Computed values

[HSE06 on r²SCAN+rVV10 geometries] MoSe2 monolayer on a polar CuBiP2Se6 monolayer, 2x2 on 1x1, misfit strain in the polar layer, difference between its polarization states, P toward MoSe2 minus P away (remark: not checked against measurements): change in the conduction band offset (MoSe2's edge minus the polar layer's) = -0.351 eV, change in the mean electrostatic potential at MoSe2's atoms relative to the polar layer's = 0.302 V
[HSE06 on r²SCAN+rVV10 geometries] van der Waals heterostructure of monolayer MoS2 on polar monolayer Ga2S3 (α-In2Se3 structure), 2×2 on √3×√3 cells, rotated by 30°, the polar layer strained to fit, as the polar layer's dipole switches from away from MoS2 to toward it (remark: not checked against measurements): change in the conduction band offset (MoS2's edge minus the polar layer's) = -1.588 eV, change in the mean electrostatic potential at MoS2's atoms relative to the polar layer's = 1.565 V
[rev-vdW-DF2 with spin-orbit coupling] monolayer MoS2 on a polar monolayer of α-In2Se3-type Al2Se3, 2×2 on √3×√3 cells, rotated by 30°, the polar layer strained to fit, as the polar layer's dipole switches from away from MoS2 to toward it (remark: not checked against measurements): change in the conduction band offset (MoS2's edge minus the polar layer's) = -1.984 eV, change in the mean electrostatic potential at MoS2's atoms relative to the polar layer's = 1.747 V
[rev-vdW-DF2 with spin-orbit coupling] monolayer MoS2 on a polar monolayer of α-In2Se3, √7×√7 on 2×2 cells, rotated by 19°, the polar layer strained to fit, as the polar layer's dipole switches from away from MoS2 to toward it (remark: not checked against measurements): change in the conduction band offset (MoS2's edge minus the polar layer's) = -0.963 eV, change in the mean electrostatic potential at MoS2's atoms relative to the polar layer's = 0.967 V
[rev-vdW-DF2 with spin-orbit coupling] GaS monolayer on a polar α-In2Se3 monolayer, 2×2 on √3×√3 cells, rotated by 30°, the polar layer strained to fit, as the polar layer's dipole switches from away from GaS to toward it (remark: not checked against measurements): change in the conduction band offset (GaS's edge minus the polar layer's) = -1.014 eV, change in the mean electrostatic potential at GaS's atoms relative to the polar layer's = 1.017 V